First-principles data

With r2SCAN, we obtain for dicobalt phosphide [Pm] an E_f of -0.4 eV atom⁻¹. As measured, Co2P (Pnma) has a formation enthalpy of -45 kcal/mol (298 K). With r²SCAN+U+rVV10, we obtain for C8H18Cl3FeN2O6 [C2] an E_f of -0.6 eV atom⁻¹. With r2SCAN, we obtain for Ti5Ta5Ge6 [Amm2] an E_f of -0.6 eV atom⁻¹. With r2SCAN, we obtain for CaNiGa [P4/nmm] an E_f of -0.4 eV atom⁻¹. Calculations on Cs2WBr2Cl4 [I4/mmm] with r²SCAN+U+rVV10 yield an E_f of -1.6 eV atom⁻¹. With r2SCAN, we obtain for Ti6NiS2 [P-62m] an E_f of -0.9 eV atom⁻¹. With r2SCAN, we obtain for Sr2Rh5Sn4 [Fmmm] an E_f of -0.6 eV atom⁻¹. With r2SCAN, we obtain for SrLaCuAlO5 [Pbcm] an E_f of -2.8 eV atom⁻¹. With r²SCAN+U, we obtain for MgInPuCl6 [P-31c] an E_f of -2.0 eV atom⁻¹. Calculations on NbVNi [Amm2] with r2SCAN yield an E_f of -0.2 eV atom⁻¹. With r2SCAN, we obtain for Sc2RuAg [P4/mmm] an E_f of -0.5 eV atom⁻¹. Calculations on Co5Ir4 [I4/mmm] with r2SCAN yield an E_f of 0.1 eV atom⁻¹. Calculations on RbK2CrF6 [P21/c] with r²SCAN+U yield an E_f of -3.1 eV atom⁻¹. With r2SCAN, we obtain for ZrNiBi [F-43m] an E_f of -0.4 eV atom⁻¹. Calculations on BaRuSi [Cmcm] with r²SCAN+rVV10 yield an E_f of -0.6 eV atom⁻¹. With r²SCAN+U, we obtain for NiIr2O6 [P42/mnm] an E_f of -1.1 eV atom⁻¹. Calculations on AcMgPuO6 [P312] with r²SCAN+U yield an E_f of -2.9 eV atom⁻¹. Calculations on Sc3Ru2In [P4/mmm] with r2SCAN yield an E_f of -0.6 eV atom⁻¹. With r2SCAN, we obtain for MgCoNi2C [P4/mmm] an E_f of -0.1 eV atom⁻¹. Calculations on Ni2RhSe4 [P-1] with r2SCAN yield an E_f of -0.4 eV atom⁻¹. With r²SCAN+U, we obtain for NaFe3(CO3)4 [R32] an E_f of -1.6 eV atom⁻¹. With r²SCAN+rVV10, we obtain for KBa2NpS5 [Immm] an E_f of -1.9 eV atom⁻¹. With r2SCAN, we obtain for SrIrPtGe2 [P4/nmm] an E_f of -0.8 eV atom⁻¹. Calculations on Tl3La2TmS6 [C2/m] with r²SCAN+rVV10 yield an E_f of -1.7 eV atom⁻¹. Calculations on C12H15NO6 [P21] with r²SCAN+rVV10 yield an E_f of -0.3 eV atom⁻¹. Calculations on La2IrSi [Amm2] with r2SCAN yield an E_f of -0.8 eV atom⁻¹. Calculations on La2GaAl2Ge [P-6m2] with r2SCAN yield an E_f of -0.8 eV atom⁻¹. Calculations on IrSn [P6/mmm] with r2SCAN yield an E_f of -0.2 eV atom⁻¹. Calculations on GdNiAl4Ge2 [R-3m] with r2SCAN yield an E_f of -0.5 eV atom⁻¹. Calculations on AgCd2CoF8 [Cmmm] with r²SCAN+U yield an E_f of -2.1 eV atom⁻¹. With r2SCAN, we obtain for Cr2Mn [I4/mmm] an E_f of 0.0 eV atom⁻¹. Calculations on CsNaAgBr3 [P21/m] with r²SCAN+rVV10 yield an E_f of -1.4 eV atom⁻¹.